Simulation summary

methylated amorphous SiO2 (a model of SiOCH), with 2.8 Si-CH3 and 1.4 OH per nm², reaction [C4H9O3P]H* + MoCl5 → [C4H9O3P]MoCl4* + HCl at a full inhibitor layer of butylphosphonic acid (bound by BuPO3H2 + OH* → PC4H10O3* + H2O; 0.7 per nm²), 1.45 nm² cell, gas at 10 Pa / transition-state theory on r2SCAN+rVV10 (remark: not checked against measurements; a chelated product may be lower; one patch of a glass that a learned potential made; the slab may have a lower form; with estimated vibrations) / log10 of the net rate per site in s⁻¹, ignoring competing reactions (250 °C): 2.1 / log10 of the net rate per site in s⁻¹, ignoring competing reactions (400 °C): 2.2 / log10 of the net rate per site in s⁻¹, ignoring competing reactions (550 °C): 2.0